{"formula": "VWTa2O8", "sg": "P2/m", "xc": "r²SCAN", "net spin moment [μ_B/atom]": 0.2}
{"formula": "SrCaZrRuO6", "sg": "I-4", "xc": "HSE", "net spin moment [μ_B/atom]": 0.2}
{"formula": "Zn4CuCdMg2O8", "sg": "Pm", "xc": "LDA", "net spin moment [μ_B/atom]": 0.1}
{"formula": "CoLiF4", "sg": "P2_1/c", "xc": "GGA-PBE", "remark": "not the ground state", "net spin moment [μ_B/atom]": 0.7}
{"formula": "spinel cadmium chromium selenide", "xc": "GGA-PBEsol", "net spin moment [μ_B/atom]": 0.9, "experimental value": "saturation moment per atom 0.849 μB (spinel, single crystal, 4.2 K, flux grown)"}
{"formula": "Co3MgO4", "sg": "C2/m", "case": "(100) surface plane, film thickness 14.3 Å", "xc": "GGA-PBEsol", "remark": "not the ground state; doubtful", "net spin moment [μ_B/atom]": 1.1}
{"formula": "nickel", "case": "(111) surface plane, film thickness 14.0 Å", "xc": "WC", "net spin moment [μ_B/atom]": 0.6}
{"formula": "Au2Ni3", "sg": "R-3m", "xc": "GGA-PBEsol", "net spin moment [μ_B/atom]": 0.3}
{"formula": "dhcp cobalt", "sg": "P6_3/mmc", "case": "(0001) surface plane, film thickness 9.9 Å", "xc": "GGA-PBEsol", "net spin moment [μ_B/atom]": 1.7}
{"formula": "InCuAuCo", "sg": "F-43m", "case": "(110) surface plane, film thickness 6.4 Å", "xc": "LDA", "remark": "doubtful", "net spin moment [μ_B/atom]": 0.2}
{"formula": "CoRuTaTi", "sg": "P4mm", "xc": "GGA-PBE", "net spin moment [μ_B/atom]": 0.4}
{"formula": "CdI2-type iron(II) iodide", "xc": "rev-vdW-DF2", "remark": "not the ground state", "net spin moment [μ_B/atom]": 1.3}